Computed values

| formula | symmetry | case | method | remark | result |
|---|---|---|---|---|---|
| IF5 adsorbed on hydroxylated α-cristobalite SiO2(101) with 4.9 single Si–OH groups per nm² | - | molecular adsorption, coverage 0.61 nm⁻² | HSE06-D3//r2SCAN+rVV10 | the same calculation in r2SCAN+rVV10 missed its lab check | energy of adsorption, negative when adsorption is favorable -0.70 eV |
| hexafluorobutadiene adsorbed on bare cubic TaN(100), distorted | - | molecular adsorption, coverage 0.65 nm⁻² | rev-vdW-DF2 | the thin slab distorts; the surface is metastable, as it has a lower form; at best metastable, as a reacted form is lower in r2SCAN+rVV10 | shortest bond length between an C atom of the adsorbate and an Ta atom of the surface 2.28 Å |
| ionizing collision of an electron with a free IrOI molecule producing IrI + O⁺ + 2e | - | - | CCSD(T)//ωB97X-D3(BJ) | not checked against measurements; a large triples correction; a ground state's spin is unsure | thermodynamic energy threshold E_thr at 0 K 18.55 eV |
| gas-phase YI3 fragmenting into YI2 and atomic iodine | - | - | PBE0-D3(BJ)//ωB97X-D3(BJ) | not checked against measurements | 0 K bond dissociation energy 3.88 eV |
| gas-phase DI channel e⁻ + NiOBr → 2e⁻ + NiBr⁺ + O | - | - | CCSD(T)//ωB97X-D3(BJ) | not checked against measurements; a ground state's spin is unsure | thermodynamic energy threshold E_thr at 0 K 12.52 eV |
| surface reaction NO(ads) → N(ads) + O(ads) on Ir(211) | - | - | optB88-vdW//rev-vdW-DF2 | not checked against measurements | ΔE_rxn (species adsorbed separately) -1.33 eV |
| amorphous InGaZnO4 | - | O atom (bonded to 2 In and 1 Ga; 3.07 Å from the defect) at an O vacancy holding one H (charge -1; as H on metal; the missing O was bonded to 2 In and 1 Zn; nearest metals In at 1.9 Å, Zn at 2.2 Å, In at 2.2 Å, Ga at 3.3 Å and Ga at 3.6 Å) | r²SCAN | not checked against measurements; a learned potential made the glass; it may ionize in a larger cell; metals trap two of the electrons, and in HSE06 such forms are almost never as stable as charge +1; includes a lasting rearrangement of the glass; without the cell's charged background, about 0.2 eV higher per unit of positive charge; with the core hole its sign may differ | O 1s BE shift (initial state only) vs. mean O BE of the defect-free film -0.16 eV; initial-state contribution to the O 1s binding energy shift, referenced to the same atom with no defect present 0.48 eV |
| rutile TiO2 | P42/mnm | vacancy of Ti, charge -3, spin 1/2, about C1 symmetry, nucleus: O with 3 Ti at 1.89 to 2.06 Å, 2.83 Å from the atom with the most spin | r2SCAN on HSE06 geometries | this charge is never the stable one; in a test radical the isotropic part was over 25% off the all-electron value | Fermi contact hyperfine coupling a_iso of ¹⁷O -5.05 MHz; A_dip(¹⁷O) (A∥ = A_iso + 2A_dip) -4.66 MHz |
| gas-phase dissociative ionization e⁻ + YH(OEt)2 → YH(OEt)⁺ + OEt + 2 e⁻ | - | - | r2SCAN-D4//ωB97X-D3(BJ) | not checked against measurements; a structure keeps a stray imaginary mode | thermodynamic energy threshold E_thr at 0 K 10.31 eV |
| 4H-carborundum | - | Pt_C center, 4H polytype, quasicubic carbon site, +2 charge state, without phonon-electron scattering, orientational average | HSE06 (partly with r2SCAN force constants) + T-matrix and Boltzmann transport | the same calculation in r2SCAN missed its lab check on dopants that give free carriers; the defect's scattering is probably a little low; rough, as it's largely extrapolated to long waves; from a small supercell, whose images affect the defect strongly | phononic thermal conductivity at room temperature with 1 × 10²¹ defects per cubic centimetre 30.3 W/(m·K) |
| magnesium interstitial in amorphous SiBCN with 8% hydrogen | - | EF − E_VBM = Eg/2 | HSE06 on r2SCAN geometries | not checked against measurements; the glass is a bond-switching model; no lower charge was tried; the guest binds to a flaw of the glass in some cells | energetically favoured charge state 0.00 e |
| gas-phase reaction Li(dmamp) → Li + dmamp | - | dmamp: 1-dimethylamino-2-methyl-2-propoxo | a collision-limit estimate on ωB97M(2)//PBE0-D3(BJ) | not checked against measurements | common logarithm of an upper bound on the high-pressure-limit rate constant in s⁻¹ at 200 °C -28.1; common logarithm of an upper bound on the high-pressure-limit rate constant in s⁻¹ at 300 °C -20.2; common logarithm of an upper bound on the high-pressure-limit rate constant in s⁻¹ at 400 °C -14.6 |